## rhombohedral La₃ZnN(112̄0) (R3̄c), d_slab = 10.6 Å
r²SCAN results
average nearest-neighbor distance: 2.599 Å
slab thickness d between the centres of the outermost atoms: 9.548 Å
minimum interatomic distance: 2.293 Å

## tetragonal La₄AgIn (P4/mmm)
GGA-PBEsol results
DOS near EF (about ±0.2 eV): 1.108 states/eV per atom
Hill-averaged shear modulus GH: 15.43 GPa
VRH Young's modulus: 40.00 GPa
C11: 59.73 GPa
C12: 36.50 GPa
C13: 25.29 GPa

## hexagonal FrSnAs (P6₃mc)
GGA-PBEsol results
enthalpy of formation: -0.34 eV/atom

## IrPt, (001)-oriented film, approx. thickness 8 Å, Co instead of the outermost Ir
r²SCAN results
electron work function: 5.03 eV

## V-phase Sc₂AlSi₂
GGA-PBEsol results
enthalpy of formation: -0.77 eV/atom

## tetragonal LaAg₂Al₂(100) (P4/nmm), d_slab = 6.6 Å
GGA-PBEsol results
electron work function: 3.67 eV

## tetragonal IrCoGe₂(110) (P4/mmm), d_slab = 4.1 Å
GGA-PBEsol results
surface energy per unit area: 1.08 J m⁻²

## trigonal La₂SnI₂ (P3̄m1), isolated sheet, number of layers: 2
HSE06+D3 results
computed minimum direct band gap: 0.746 eV

## rhombohedral FrOsF₆(112̄0) (R3̄), d_slab = 8.1 Å
r²SCAN+D3(BJ)-ATM results
largest local magnetic moment (spin contribution): 1.654 Bohr magnetons

## triclinic HgCoC₄N₄Se₄ (P1), oxygen on the nitrogen site, 1-in-8 replacement
GGA-PBEsol results
M_tot per cell: 5 Bohr magnetons
largest local magnetic moment (spin contribution): 2.195 Bohr magnetons

## VCo3Ga2 (P4/mmm), (110) surface, 3.8 Å film
GGA-PBEsol results
DOS near EF (about ±0.2 eV): 1.224 states/eV per atom
spin polarisation in the vicinity of the Fermi level: -31.86 %
largest local magnetic moment (spin contribution): 1.277 Bohr magnetons

## trigonal WMo₂Se₂Te₄ (P3m1), phosphorus on the tellurium site (site 2 of 4), 1-in-28 replacement
r²SCAN results
M_tot per cell: 1 Bohr magnetons
largest local magnetic moment (spin contribution): 0.234 Bohr magnetons

## monoclinic Ga₃AlN₃As (Cm), indium on the aluminum site (site 1 of 2), 1-in-4 replacement
GGA-PBEsol results
remark: doubtful: it relaxed to a cell whose proportions differ from the given one's by over 8%
DOS near EF (about ±0.4 eV): 0.054 states/eV per atom

## CaMgAu2 (P4/mmm), neutral Mg vacancy, 32-atom cell, from the pure elements
r²SCAN results
E_form: 1.52 eV

## Ta4Ga2N (Pbam), (100) surface, 7.2 Å film
HSE results
electron work function: 4.33 eV

## rhombohedral ScInO (R3̄m)
GGA-PBEsol results
computed band gap: 0.00 eV

## tetragonal Fe₃Co₂Ni₃(110) (P4mm), d_slab = 5.2 Å
GGA-PBEsol results
DOS near EF (about ±0.2 eV): 1.165 states/eV per atom
spin polarisation in the vicinity of the Fermi level: -65.21 %
largest local magnetic moment (spin contribution): 2.996 Bohr magnetons

## orthorhombic CuInSbS₄ (Imma)
GGA-PBEsol results
DOS near EF (about ±0.4 eV): 0.293 states/eV per atom

## orthorhombic Sr₂Sn(001) (Pnma), d_slab = 5.0 Å
HSE results
IP: 1.99 eV

## orthorhombic TaNiTe₂ (Pmna), isolated sheet, 1 monolayer
r²SCAN+rVV10 results
DOS near EF (about ±0.2 eV): 0.505 states/eV per atom

## cubic ordered Mg₀.₅Zn₀.₅La (Fm3̄m), neutral vacant magnesium site, simulation box of 32 atoms
r²SCAN results
DOS near EF (about ±0.4 eV): 0.980 states/eV per atom

## cubic ordered Hg₀.₇₅Zn₀.₂₅S (P4̄3m), neutral vacant sulfur site, relative to the pure elements, supercell of 32 atoms
PET-OMat-S (machine-learned potential) results
E_form: 1.43 eV

## rhombohedral GeBi₂Te₄ (R3̄m), palladium on the germanium site, 1-in-4 replacement
PBEsol+DMFT results
long-time d-shell moment in the paramagnet (maximum over sites): 0.131 Bohr magnetons
largest instantaneous d-shell magnetic moment: 0.612 Bohr magnetons

## orthorhombic Cu₅Hg₂Ga (Fmmm)
r²SCAN+D3(BJ)+SOC results
DOS near EF (about ±0.4 eV): 0.234 states/eV per atom